Formula  Symmetry  Theory  Remark  Result
CsBa2LaO4  Cmmm  DFT (r2SCAN)  without LO-TO splitting  top optical phonon 442 cm-1
AuAgK2H6  I4/mmm  hybrid DFT (HSE06)  -  calculated band gap 2.61 eV